First-principles data

r²SCAN predicts that Al3NPSb in Cm has a lattice constant a of 12.57 Å, a lattice constant b of 3.700 Å, a lattice constant c of 5.268 Å, a density of 3.694 g/cm³, a mean distance to the nearest neighbour of 2.119 Å and a β of the conventional cell of 114.7 °.